DFT results

When a (10-10)-oriented surface of SrCaGe (P-62m) (6.9 Å film) is calculated with r²SCAN+D3(BJ) (remark: doubtful), the workfunction is 2.48 eV.